Simulation summary

formula  symmetry  functional  remark  energy of formation [eV per atom]  experiment
orthorhombic MnAl6  -  PET-OMat-S (machine-learned potential)  -  -0.2  formation enthalpy -21.6 kcal/mol (298 K)
Sc2InSe  R3m, no. 160  MS1  -  -1.0  -
Cu4HF3  Pm-3m, no. 221  r2SCAN  -  -0.6  -
HfTiSb  P-62m  TPSS  doubtful: it includes the strain energy of another functional's geometry  -0.5  -
Co6NiGe4  P3m1, no. 156  vdW-DF2  doubtful: it includes the strain energy of another functional's geometry  0.3  -
B7P4Sb3  R3m  r2SCAN  -  0.0  -
TaCuSi  P63/mmc  PBEsol  -  -0.3  -
ordered Hf0.5Zr0.5WC2  P2/m, no. 10  AM05  doubtful: it includes the strain energy of another functional's geometry  -0.5  -
BiCrF6  R-3, no. 148  HSE06  -  -2.7  -
TiIr4Ge3  I4/mmm  BEEF-vdW  -  -0.2  -
LuYAl6  P4/mmm  LAK  doubtful: it includes the strain energy of another functional's geometry  -0.4  -
La3RhZn3Sn2  P-62m, no. 189  PBEsol  -  -0.6  -